compound	space group	theory	result
Rb2(N3)I	P4/mbm	r2SCAN+rVV10	shortest N–N distance 1.18 Å; minimum Rb–N interatomic distance 3.07 Å; minimum Rb–I interatomic distance 3.74 Å
Heusler YPd2Pb	-	r²SCAN	PDOS(E_F) of yttrium 4d orbitals per eV per atom of Y 0.54; PDOS(E_F) of palladium 4d orbitals per eV per atom of Pd 0.27; PDOS(E_F) of lead 6s orbitals per eV per atom of Pb 0.041; PDOS(E_F) of lead 6p orbitals per eV per atom of Pb 0.57
Th3B2C3	P2/m	r²SCAN	mean Bader atomic volume of thorium 20.4 Å3; mean Bader atomic volume of boron 9.6 Å3; mean Bader atomic volume of carbon 16.4 Å3
ZnGa2Sn	Cmcm	r²SCAN	ρλ product along the least favorable axis 12.5 ×10⁻¹⁶ Ω m²
Au2ZnSb	C2/m	r²SCAN	formation energy from the elements -0.04 eV/atom
SrPbSiO4	P212121	r²SCAN	E(VB) − E(VB−1) 0.00 eV
CaAl2(CO3)2(OH)4·4H2O	P-1	r2SCAN+rVV10	hull distance 0.0 meV atom⁻¹; cohesive energy per atom 4.73 eV/atom; density ρ 2.32 g/cm³
Zr4Fe4Si7	I4/mmm	r²SCAN	CIE L* 75; color coordinate a* 3; CIE b* 0.00; C*_ab 3